First-principles data

1. SnGeSi (space group P3m1, #156): GFN1-xTB (tight binding) V/N 26.0 Å³ per atom
2. Nb3MoCN2 (space group Imm2): r2SCAN meta-GGA heat of formation -0.82 eV per atom